DFT-LDA run on SmNi4P2 (Pnnm) finished: bulk modulus B = 194 GPa
r2SCAN meta-GGA run on BaNiIr (Imma) finished: shear modulus of elasticity = 35 GPa, Young's modulus E = 95 GPa
r2SCAN meta-GGA run on YFe2Si2 (I4/mmm), elements: metals finished: lowest antisite pair formation energy = 2.37 eV
r2SCAN+rVV10 run on Ca2MgTe3 (C2/m) finished: net magnetic moment μ = 0.0 μB/atom
DD-RSH-CAM with spin-orbit coupling run on InAlSb2 (P-4m2) finished: computed energy band gap = 1.1 eV
r2SCAN meta-GGA run on Cs2CaCl4 (Pnma), (010) surface finished: VBM depth below vacuum = 7.0 eV
r2SCAN meta-GGA run on Ta3Re2 (I4/mmm), without spin polarization finished: ΔHf = -0.5 eV/atom
r2SCAN meta-GGA run on Lu15TaW7TcO48 (P1) finished: ΔHf = -3.2 eV/atom